{"compound": "low-density a-InGaZnO4 (ρ = 5.24 g/cm³)", "system": "O atom (bonded to 1 In, 1 Ga and 1 Zn; 3.76 Å from the defect) at an O vacancy (charge 0; the missing O was bonded to 2 In and 2 Zn; nearest metals In at 1.5 Å, Zn at 2.3 Å, In at 2.3 Å, Zn at 3.3 Å and Ga at 3.4 Å)", "method": "LAK on r2SCAN geometries", "remark": "such values missed their lab check; a learned potential made the glass", "¹⁷O quadrupole coupling constant (C_Q) [MHz]": 4.33}
{"compound": "amorphous InGaZnO_x (In/Ga/Zn molar ratio 2/1/2)", "system": "O atom (bonded to 2 In, 1 Ga and 1 Zn at 1.88 to 2.37 Å), defect-free, quenched sample 4", "method": "LAK on r2SCAN geometries", "remark": "such values missed their lab check; a learned potential made the glass", "¹⁷O quadrupole coupling constant (C_Q) [MHz]": 2.25}
{"compound": "amorphous Ga-Zn oxide (Ga:Zn = 1:5)", "system": "O atom (bonded to 3 Zn; 3.26 Å from the defect) at an O vacancy holding one H (charge +1; as H on metal; the missing O was bonded to 4 Zn; nearest metals Zn at 1.7 Å, Zn at 2.1 Å, Zn at 2.7 Å, Zn at 2.7 Å and Ga at 3.2 Å)", "method": "HSE06 on r2SCAN geometries", "remark": "such values missed their lab check; a learned potential made the glass", "¹⁷O quadrupole coupling constant (C_Q) [MHz]": 4.65}
{"compound": "amorphous form of Ga2O3", "system": "O atom (bonded to 4 Ga; to 3 Ga without the defect; 2.58 Å from the defect) at interstitial H (charge -1; as H on metal; nearest metals Ga at 1.6 Å, Ga at 2.5 Å, Ga at 2.6 Å, Ga at 2.8 Å and Ga at 3.7 Å)", "method": "HSE06 on r2SCAN geometries", "remark": "such values missed their lab check; a learned potential made the glass; usually not the lowest form at this charge; includes a lasting rearrangement of the glass", "¹⁷O quadrupole coupling constant (C_Q) [MHz]": 2.59}
{"compound": "amorphous InGaZnO_x (In/Ga/Zn molar ratio 4/2/3)", "system": "O atom (bonded to 2 In and 2 Zn at 1.96 to 2.22 Å), defect-free, quenched sample 2", "method": "r2SCAN meta-GGA", "remark": "such values missed their lab check; a learned potential made the glass", "¹⁷O quadrupole coupling constant (C_Q) [MHz]": -1.47, "quadrupolar asymmetry": 0.61}
{"compound": "amorphous InGaZnO_x (In/Ga/Zn molar ratio 2/3/1)", "system": "O atom (bonded to 2 In, 1 Ga and 1 Zn; 3.10 Å from the defect) at interstitial H (charge -1; as a hydroxyl; nearest metals Zn at 2.5 Å, Ga at 2.5 Å, Ga at 2.6 Å, Ga at 2.8 Å and Ga at 3.2 Å)", "method": "HSE06 on r2SCAN geometries", "remark": "such values missed their lab check; a learned potential made the glass; metals trap two of the electrons, and in HSE06 such forms are almost never as stable as charge +1", "¹⁷O quadrupole coupling constant (C_Q) [MHz]": -3.47}
{"compound": "amorphous InGaO_x (In/Ga = 1/2)", "system": "O atom (bonded to 2 In and 1 Ga; to 2 In and 2 Ga without the defect; 1.59 Å from the defect) at interstitial H (charge +1; as a hydroxyl; nearest metals Ga at 2.4 Å, Ga at 2.5 Å, In at 2.6 Å, In at 2.9 Å and In at 3.1 Å)", "method": "LAK on r2SCAN geometries", "remark": "such values missed their lab check; a learned potential made the glass; the sign means little, as η is near 1", "¹⁷O quadrupole coupling constant (C_Q) [MHz]": -3.40}
{"compound": "amorphous InGaZnO_x (In/Ga/Zn molar ratio 1/3/2)", "system": "O atom (bonded to 3 Ga and 1 Zn; 3.27 Å from the defect) at interstitial H (charge -1; as a hydroxyl; nearest metals Zn at 2.3 Å, Ga at 2.4 Å, Ga at 2.4 Å, In at 2.8 Å and In at 3.2 Å)", "method": "LAK on r2SCAN geometries", "remark": "such values missed their lab check; a learned potential made the glass; metals trap two of the electrons, and in HSE06 such forms are almost never as stable as charge +1; includes a lasting rearrangement of the glass", "¹⁷O quadrupole coupling constant (C_Q) [MHz]": -2.57}
{"compound": "amorphous In-Zn oxide (In:Zn = 1:3)", "system": "O atom (bonded to 3 In and 1 Zn at 2.07 to 2.39 Å), defect-free, quenched sample 1", "method": "HSE06 on r2SCAN geometries", "remark": "such values missed their lab check; a learned potential made the glass", "¹⁷O quadrupole coupling constant (C_Q) [MHz]": -4.37}
{"compound": "amorphous In-Zn oxide (In:Zn = 1:1)", "system": "O atom (bonded to 3 In and 1 Zn; 2.99 Å from the defect) at an O vacancy holding one H (charge +1; as H on metal; the missing O was bonded to 2 In and 1 Zn; nearest metals In at 2.0 Å, Zn at 2.1 Å, In at 2.2 Å, In at 3.1 Å and Zn at 3.7 Å)", "method": "r2SCAN meta-GGA", "remark": "such values missed their lab check; a learned potential made the glass", "¹⁷O quadrupole coupling constant (C_Q) [MHz]": 1.96, "quadrupolar asymmetry": 0.07}
{"compound": "amorphous Ga-Zn oxide (Ga:Zn = 5:1)", "system": "O atom (bonded to 1 Ga and 2 Zn; 3.33 Å from the defect) at interstitial H (charge +1; as a hydroxyl; nearest metals Ga at 2.5 Å, Zn at 2.6 Å, Ga at 2.8 Å, Ga at 3.4 Å and Zn at 3.5 Å)", "method": "r2SCAN meta-GGA", "remark": "such values missed their lab check; a learned potential made the glass; includes a lasting rearrangement of the glass", "¹⁷O quadrupole coupling constant (C_Q) [MHz]": 4.74, "quadrupolar asymmetry": 0.71}
{"compound": "amorphous InGaZnO_x (In/Ga/Zn molar ratio 10/1/1)", "system": "O atom (bonded to 3 In and 1 Ga; 3.49 Å from the defect) at an O vacancy holding one H (charge -1; as H on metal; the missing O was bonded to 4 In; nearest metals In at 2.2 Å, In at 2.4 Å, In at 2.5 Å, In at 2.6 Å and In at 2.6 Å)", "method": "r2SCAN meta-GGA", "remark": "such values missed their lab check; a learned potential made the glass; it may ionize in a larger cell; metals trap two of the electrons, and in HSE06 such forms are almost never as stable as charge +1; the sign means little, as η is near 1", "¹⁷O quadrupole coupling constant (C_Q) [MHz]": 2.23, "quadrupolar asymmetry": 0.91}
{"compound": "amorphous In-Ga oxide (In:Ga = 2:1)", "system": "O atom (bonded to 2 In and 1 Ga at 1.82 to 2.10 Å), defect-free, quenched sample 1", "method": "r2SCAN meta-GGA", "remark": "such values missed their lab check; a learned potential made the glass", "¹⁷O quadrupole coupling constant (C_Q) [MHz]": 4.06, "quadrupolar asymmetry": 0.16}
{"compound": "amorphous InGaZnO_x (In/Ga/Zn molar ratio 2/2/1)", "system": "O atom (bonded to 1 In, 1 Ga and 1 Zn at 1.87 to 2.02 Å), defect-free, quenched sample 4", "method": "LAK on r2SCAN geometries", "remark": "such values missed their lab check; a learned potential made the glass", "¹⁷O quadrupole coupling constant (C_Q) [MHz]": 5.13}
{"compound": "amorphous InGaZnO_x (In/Ga/Zn molar ratio 2/1/1)", "system": "O atom (bonded to 4 In; 2.41 Å from the defect) at an O vacancy holding two H (charge +2; as one H on metal and a hydroxyl; the missing O was bonded to 3 In; nearest metals In at 1.9 Å, In at 2.1 Å, In at 2.3 Å, In at 3.1 Å and Ga at 3.3 Å)", "method": "HSE06 on r2SCAN geometries", "remark": "such values missed their lab check; a learned potential made the glass", "¹⁷O quadrupole coupling constant (C_Q) [MHz]": -1.63}
{"compound": "amorphous InGaZnO_x (In/Ga/Zn molar ratio 3/2/1)", "system": "O atom (bonded to 3 In and 1 Ga; 3.59 Å from the defect) at interstitial H (charge -1; as a hydroxyl; nearest metals Ga at 2.4 Å, Zn at 2.6 Å, In at 2.7 Å, Ga at 2.8 Å and In at 2.9 Å)", "method": "LAK on r2SCAN geometries", "remark": "such values missed their lab check; a learned potential made the glass; it may ionize in a larger cell; metals trap two of the electrons, and in HSE06 such forms are almost never as stable as charge +1", "¹⁷O quadrupole coupling constant (C_Q) [MHz]": -2.21}
{"compound": "amorphous InGaZnO_x (In/Ga/Zn molar ratio 3/1/2)", "system": "O atom (bonded to 1 In and 2 Ga; 2.75 Å from the defect) at an O vacancy holding one H (charge +1; as H on metal; the missing O was bonded to 4 In; nearest metals In at 2.1 Å, In at 2.3 Å, In at 2.3 Å, In at 2.5 Å and Ga at 3.5 Å)", "method": "LAK on r2SCAN geometries", "remark": "such values missed their lab check; a learned potential made the glass", "¹⁷O quadrupole coupling constant (C_Q) [MHz]": 5.18}
{"compound": "amorphous form of In2O3", "system": "O atom (bonded to 4 In at 2.13 to 2.50 Å) (the lower in coupling of 2 such), defect-free, quenched sample 1", "method": "HSE06 on r2SCAN geometries", "remark": "such values missed their lab check; a learned potential made the glass", "¹⁷O quadrupole coupling constant (C_Q) [MHz]": 1.38}
{"compound": "amorphous InGaZnO_x (In/Ga/Zn molar ratio 1/3/6)", "system": "O atom (bonded to 3 Zn; 2.74 Å from the defect) at an O vacancy holding one H (charge -1; as H on metal; the missing O was bonded to 1 Ga and 3 Zn; nearest metals Ga at 1.7 Å, Zn at 2.0 Å, Zn at 2.7 Å, Zn at 3.1 Å and Zn at 3.2 Å)", "method": "HSE06 on r2SCAN geometries", "remark": "such values missed their lab check; a learned potential made the glass; it may ionize in a larger cell; metals trap two of the electrons, and in HSE06 such forms are almost never as stable as charge +1", "¹⁷O quadrupole coupling constant (C_Q) [MHz]": 3.64}
{"compound": "amorphous InGaZnO_x (In/Ga/Zn molar ratio 5/1/3)", "system": "O atom (bonded to 3 In and 1 Zn; 2.36 Å from the defect) at an O vacancy (charge 0; the missing O was bonded to 3 In; nearest metals In at 2.0 Å, Zn at 2.2 Å, In at 2.4 Å, In at 2.5 Å and In at 2.9 Å)", "method": "HSE06 on r2SCAN geometries", "remark": "such values missed their lab check; a learned potential made the glass; the structure isn't a minimum in HSE06; it may ionize in a larger cell", "¹⁷O quadrupole coupling constant (C_Q) [MHz]": 1.90}
{"compound": "amorphous GaZnO_x (Ga/Zn = 2/1)", "system": "O atom (bonded to 2 Ga and 1 Zn; 3.81 Å from the defect) at interstitial H (charge +1; as a hydroxyl; nearest metals Ga at 2.2 Å, Ga at 2.3 Å, Ga at 2.6 Å, Ga at 2.8 Å and Ga at 3.4 Å)", "method": "r2SCAN meta-GGA", "remark": "such values missed their lab check; a learned potential made the glass", "¹⁷O quadrupole coupling constant (C_Q) [MHz]": 4.87, "quadrupolar asymmetry": 0.44}
{"compound": "amorphous InGaZnO_x (In/Ga/Zn molar ratio 1/1/2)", "system": "O atom (neighbours Ga at 1.89 Å (which has 4 O), Zn at 1.97 Å (4 O), Zn at 2.01 Å (4 O), Zn at 2.04 Å (4 O); 2.21 Å from the defect) at an O vacancy (charge +2; the missing O was bonded to 2 Ga and 1 Zn; nearest metals Ga at 1.7 Å, Zn at 1.9 Å, Ga at 1.9 Å, Zn at 3.3 Å and In at 3.3 Å)", "method": "LAK on r2SCAN geometries", "remark": "such values missed their lab check; a learned potential made the glass; the structure isn't a minimum in HSE06; includes a lasting rearrangement of the glass", "¹⁷O quadrupole coupling constant (C_Q) [MHz]": 2.38, "quadrupolar asymmetry": 0.53}
{"compound": "amorphous In-Ga-Zn oxide (In:Ga:Zn = 1:2:1)", "system": "O atom (bonded to 2 Ga and 1 Zn at 1.84 to 1.98 Å), defect-free, quenched sample 3", "method": "r2SCAN meta-GGA", "remark": "such values missed their lab check; a learned potential made the glass", "¹⁷O quadrupole coupling constant (C_Q) [MHz]": 5.04, "quadrupolar asymmetry": 0.06}
{"compound": "amorphous In-Ga-Zn oxide (In:Ga:Zn = 3:1:1)", "system": "O atom (bonded to 2 In and 2 Zn; 3.47 Å from the defect) at an O vacancy holding one H (charge +1; as H on metal; the missing O was bonded to 2 In and 1 Zn; nearest metals In at 1.9 Å, In at 2.2 Å, Zn at 3.0 Å, Ga at 3.2 Å and In at 3.7 Å)", "method": "r2SCAN meta-GGA", "remark": "such values missed their lab check; a learned potential made the glass; includes a lasting rearrangement of the glass", "¹⁷O quadrupole coupling constant (C_Q) [MHz]": 2.44, "quadrupolar asymmetry": 0.45}